- (100) slab of the tetragonal P42/nmc polymorph of Hf0.5Zr0.5O2 between short-circuited Pt(110) capacitor plates, 8 cation planes thick, ordered alloy, clamped to the polar phase's lattice, pseudocubic indices, fourfold axis in the plane along the polar phase's long axis, fcc Pt strained to fit the film, abrupt single-domain model: LDA on r2SCAN+rVV10 geometries (remark: not checked against measurements; the electrode is strained by up to 5.7%; an electrode reconstructed; an electrode reconstructed in the reference capacitor) energy relative to the same capacitor with a polar film 28 meV per formula unit, part of the energy relative to the polar capacitor that comes from the two interfaces and the field -0.29 J/m²